DFT results

harmonic transition-state theory on r²SCAN+rVV10//rev-vdW-DF2 gives the loss of one F atom from adsorbed IrF6 to the Ir(100) surface, leaving IrF5* and F* (remark: the same calculation in rev-vdW-DF2 missed its lab check on barriers) a log10 of the forward rate constant in s⁻¹ (200 °C) of 11.9, a log10 of the forward rate constant in s⁻¹ (300 °C) of 12.0, a log10 of the forward rate constant in s⁻¹ (400 °C) of 12.2, a log10 of the backward rate constant in s⁻¹ (300 °C, per site at unit coverages) of -2.5 and a log10 of the reaction probability per collision from the gas (300 °C) of 0.0.

r²SCAN+rVV10 on rev-vdW-DF2 geometries gives an ordered monolayer of the carboxylic acid C7H6O2 (R-COOH → RCOO* + ½ H2, R = phenyl) on clean Rh(111) (remark: not checked against measurements; a small difference, which magnifies errors) a reaction energy per added molecule (on going from 3.22 to 4.02 per nm², negative if favourable) of -1.9 eV and a reaction energy per added molecule (on going from 4.02 to 4.60 per nm², negative if favourable) of -1.3 eV.

LDA predicts that a (001) superlattice of perovskite BaTiO3 and BaZrO3 (1 and 1 cation planes in turn, stress-free, space group Pmc21, pseudocubic axes a ≤ b) (remark: not checked against measurements; the cell is polar, so this may be a frozen ferroelectric's response) has an ionic polarization from formal charges of 17.5 μC/cm².

rev-vdW-DF2 gives Si2H6* → SiH3SiH2* + H* on the Si-terminated NiSi2(111) surface with 1.7 PF3/nm² preadsorbed (surface cell area 1.15 nm²) (remark: this method missed its lab check on clean surfaces' barriers) an activation barrier from the adsorbed reactant of 0.54 eV, an energy of the transition state relative to the gas-phase reactant of 0.12 eV and an energy of the transition state less that on the clean surface, both relative to the gas of -0.07 eV.

HSE06 on r²SCAN geometries gives a Ga atom (bonded to 5 O; 3.78 Å from the defect) at an O vacancy holding one H (charge -1; as H on metal; the missing O was bonded to 1 In, 1 Ga and 1 Zn; nearest metals Ga at 1.7 Å, In at 2.0 Å, Zn at 2.2 Å, Ga at 3.2 Å and Ga at 3.7 Å) in amorphous In-Ga-Zn oxide (In:Ga:Zn = 1:4:1) (remark: such values missed their lab check; a learned potential made the glass; metals trap two of the electrons, and in HSE06 such forms are almost never as stable as charge +1) a quadrupole coupling C_Q of ⁷¹Ga of 11.1 MHz.

TASK gives interstitial H near the interface of HfO2/SiO2 on Si0.75Ge0.25(001) strained to Si (1.4 Å into the amorphous SiO2 from interface 1, the upper (001) face of Si0.75Ge0.25 against SiO2, bonded to 2 Si at charge +1, bonded to 1 Si at charge -1) (remark: one site in one model; shallow levels aren't counted; its rebonding leaves an atom further out short of a bond) a stable charge with the Fermi level at the VBM of Si0.75Ge0.25 of 0.00 e and a stable charge with the Fermi level at the CBM of Si0.75Ge0.25 of -1 e.

TASK on r²SCAN geometries gives InAs (F-43m) with Sb on 3.12% of the As sites (5.6×10²⁰ cm⁻³) (periodic array of neutral dopants, at the undoped r2SCAN+rVV10 lattice, no spin-orbit coupling) (remark: not checked against measurements) a band velocity relative to the undoped band's (corrected for the array's band folding, conduction band, at the level that one electron per dopant would reach) of 1, a spectral weight kept by the unfolded band (conduction band, at the level that one electron per dopant would reach) of 97 %, a share of the band on Sb (conduction band, at the level that one electron per dopant would reach) of 1.4 % and a share of the band on the replaced atom before doping (conduction band, at the level that one electron per dopant would reach) of 1.3 %.

r²SCAN molecular dynamics predicts that the recoil ejection of O from the surface of bare bixbyite In2O3(111) (momentum imparted along the outward normal to the topmost atom, O, held to the surface by 3 O-In bonds, 1.78 nm² surface cell at 0 K) (remark: not checked against measurements; not converged with the k-mesh; from the kinematics of one elastic head-on hit from behind, so not a sputtering threshold) has a minimum He ion energy to give the threshold recoil of 9.96 eV, a minimum Ne ion energy to give the threshold recoil of 6.46 eV, a minimum Ar ion energy to give the threshold recoil of 7.81 eV, a minimum Kr ion energy to give the threshold recoil of 11.8 eV, a minimum Xe ion energy to give the threshold recoil of 16.5 eV and a minimum electron energy to give the threshold recoil of 44.6 keV.

r2SCAN gives an O atom (bonded to 3 In and 1 Zn; 3.27 Å from the defect) at an O vacancy holding one H (charge -1; as H on metal; the missing O was bonded to 1 In, 1 Ga and 1 Zn; nearest metals Zn at 1.7 Å, In at 2.0 Å, Ga at 2.6 Å, Ga at 3.4 Å and Ga at 3.6 Å) in amorphous InGaZnO4 (cooled at 3 K/ps) (remark: such values missed their lab check; a learned potential made the glass; metals trap two of the electrons, and in HSE06 such forms are almost never as stable as charge +1) a quadrupole coupling C_Q of ¹⁷O of 2.42 MHz and a field-gradient asymmetry η of 0.39.

harmonic transition-state theory on RPBE//rev-vdW-DF2 gives conversion of the ring species cyclo[C(CC)CHCHCHCH]* to cyclo[C(CC)CCHCHCH]* with release of H* onto Al/Ru-terminated RuAl(110) a log10 of the forward rate constant in s⁻¹ (200 °C) of 8.5, a log10 of the forward rate constant in s⁻¹ (300 °C) of 9.3, a log10 of the forward rate constant in s⁻¹ (400 °C) of 9.9 and a log10 of the backward rate constant in s⁻¹ (300 °C, per site at unit coverages) of 8.4.

r2SCAN predicts that a Ga atom (bonded to 4 O; 3.31 Å from the defect) at an O vacancy holding one H (charge +1; as H on metal; the missing O was bonded to 2 In, 1 Ga and 1 Zn; nearest metals In at 2.0 Å, Zn at 2.1 Å, In at 2.4 Å, Ga at 3.0 Å and Ga at 3.3 Å) in non-crystalline In–Ga–Zn oxide with [In]:[Ga]:[Zn] = 1:3:2 (remark: not checked against measurements; a learned potential made the glass; without the cell's charged background, about 0.2 eV higher per unit of positive charge; with the core hole its sign may differ) has an initial-state Ga 1s binding-energy shift (relative to its element's mean in the defect-free film) of 0.11 eV and an initial-state Ga 1s binding-energy shift (relative to the same atom without the defect) of 0.10 eV.

rev-vdW-DF2//r²SCAN+rVV10 predicts that the reaction N-Zr(NH2)2(NMe2)* + NH3 → N-Zr(NH2)3* + HNMe2 (co-reactant's ligand exchange; following N-H* + Zr(NMe2)4 → N-Zr(NMe2)3* + HNMe2 and then N-Zr(NMe2)3* + NH3 → N-Zr(NH2)(NMe2)2* + HNMe2 and then N-Zr(NH2)(NMe2)2* + NH3 → N-Zr(NH2)2(NMe2)* + HNMe2; the grafted Zr is bonded to one N, one NH and one NH2 of the surface) on β-Si3N4(0001) (NH2: 6.0/nm², NH: 6.0/nm²) (1.50 nm² supercell) (remark: not checked against measurements; includes a rearrangement of the surface) has an adsorption energy before reaction (negative if bound) of -0.69 eV.

ωB97M-V/SMD//B3LYP-D4 gives Ge–Si bond scission in aqueous GeH(SiH3)2-SiH3, a molecular model of SiGe, by H2O with the aid of NH3 (plus 3 explicit H2O, etchant conc. 1 M, proceeding directly with no adduct on a path other than the lowest found) (remark: this method missed its lab check; ωB97M-V's barriers for Ge and SiGe are far above those from measured etch rates) a Gibbs energy barrier at 25 °C (largest rise from the reactants or any minimum reached first) of 179.7 kJ/mol.

HSE06-D3(BJ)//r²SCAN+rVV10 gives the etch step (*Sb)2(*SbH)GaBr → the surface without it + GaBr(g) (GaBr leaving; once the site has reacted with 1 HBr) on clean GaSb(110) (1.58 nm² surface cell) (remark: not checked against measurements; it's only for a move to another site) a reaction energy (to the adsorbed products, before desorption) of 1.23 eV.

r2SCAN gives a Ga atom (bonded to 5 O; 3.45 Å from the defect) at an O vacancy holding one H (charge -1; as H on metal; the missing O was bonded to 1 In and 2 Ga; nearest metals In at 1.8 Å, Ga at 2.0 Å, Ga at 2.2 Å, Ga at 3.3 Å and Ga at 3.5 Å) in a-In-Ga-O (cation ratio In:Ga = 1:5) (remark: not checked against measurements; a learned potential made the glass; metals trap two of the electrons, and in HSE06 such forms are almost never as stable as charge +1; without the cell's charged background, about 0.2 eV higher per unit of positive charge; with the core hole its sign may differ) an initial-state Ga 1s binding-energy shift (relative to its element's mean in the defect-free film) of 0.03 eV and an initial-state Ga 1s binding-energy shift (relative to the same atom without the defect) of -0.08 eV.

RPBE//rev-vdW-DF2 gives SiI2* → SiI* + I* on Si-terminated NbSi2(10-12) with 15.6 Si/nm² preadsorbed (surface cell area 1.53 nm²) (remark: not checked against measurements; the surface itself rearranges; the layer rearranges into a lower form than its reference; an adsorbed state may be short-lived; the layer has a lower arrangement that the search missed; the layer is metastable) a reaction energy (each species adsorbed separately) of -0.55 eV.

r²SCAN+rVV10 gives Mo(211) + 12.4 S/nm² (adsorbed on the bare surface) (0.97 nm² surface cell) (remark: a rebuilt layer, which a real surface needn't reach; r2SCAN+rVV10's magnetism here may be an artefact) a number of broken back bonds in the cell of 8.

PBEsol at r²SCAN's lattice predicts that interstitial O next to interstitial O in HfO2 (Pca21) (charge 0, at a 3-fold site of O, C1 symmetry) has a bond length O-O (the shortest at the defect) of 1.455 Å and a bond length O-O (the 2nd shortest at the defect) of 1.460 Å.

r²SCAN-D4/SMD//B3LYP-D4 with no outer waters gives the aqueous conversion of [Hf(C6H4NO2)(OH)3(H2O)2] (capped octahedral, singlet, ligand bound by 1 carboxyl O and 1 ring N) to [Hf(C6H4NO2)(OH)3(H2O)] (octahedral, singlet, ligand bound by 1 carboxyl O and 1 ring N) (balanced by liquid water; ligand, in any protonation state: picolinate) (remark: not checked against measurements) a standard Gibbs energy change at 25 °C of -16.8 kJ/mol.

r²SCAN on HSE06 geometries predicts that Ag on Zn's site next to Na on Zn's site in wurtzite ZnO (P63mc) (charge 0, spin 1, about Cs symmetry) has a net spin on all the Ag atoms of 0.54 electrons, a net spin on all the Na atoms of 0.00 electrons, a net spin on all the O atoms of 1.33 electrons and a net spin on all the Zn atoms of 0.14 electrons.

r2SCAN predicts that Si_P substitutional defect in the P core of a pure-edge Lomer dislocation in indium monophosphide (F-43m) (Burgers vector 1/2⟨110⟩, line along ⟨110⟩, glide plane (001), core structure: 5/7 ring, one defect per 16.7 Å of line) (remark: this method missed its lab check in Si; includes the potential of a charged line, which depends on the cell; the crystal between the cell's cores is strongly sheared) has a binding energy to the dislocation (positive if they attract, charge -1) of 0.86 eV.

PBEsol on r²SCAN+rVV10 geometries predicts that a free-standing rutile (P42/mnm) TiO2(100) slab with 6 cation layers (2×2 supercell, 5 HF adsorbed on each surface per 54 Å² cell) (remark: not checked against measurements; some molecules are loosely bound and turn easily; sensitive to the arrangement of H) has a magnitude of the difference between its faces' vacuum levels of 0.01 eV.

ωB97M-V/SMD//B3LYP-D4 predicts that the breaking of the Si-N bond in a cluster model of SiCN, Si(CH3)2(NH2)-NHSiH3, by H3PO4 with H3O⁺ participation in the aqueous phase (3 extra explicit H2O, [preassociated etchant] = 1 M, associative mechanism) (remark: this method missed its lab check; the vibrations don't confirm a saddle; ωB97M-V's Si-N barriers are far below those from measured etch rates) has a gas-phase electronic part of the Gibbs energy barrier at 25 °C of 115.1 kJ/mol, a continuum solvation part of the Gibbs energy barrier at 25 °C of -94.7 kJ/mol, a zero-point part of the Gibbs energy barrier at 25 °C of -0.9 kJ/mol, a thermal enthalpy part of the Gibbs energy barrier at 25 °C of -0.5 kJ/mol and an entropic (-TΔS) part of the Gibbs energy barrier at 25 °C of 2.0 kJ/mol.

optB88-vdW on rev-vdW-DF2 geometries gives an ordered monolayer of the amine C4H11N (R-NH2 → RNH2*, R = butyl) on Al2O3(1-102) (α phase, clean surface) (remark: this kind of calculation missed its lab check) a packing density with the lowest energy per molecule (out of 2.74 and 4.11) of 2.74 molecules/nm².